DFT results

Formula & Case & Method & Average Si–O bond length (3 bonds) for the defect Si atom closer to its nearest O [angstrom] & Average Si–O bond length (3 bonds) for the defect Si atom farther from its nearest O [angstrom] \\
\hline
monoclinic hafnia & Si-Si pair (Si_Hf–Si_Hf), defect charge 0, C1 point symmetry & RPBE at r²SCAN's lattice & 1.675 & 1.770 \\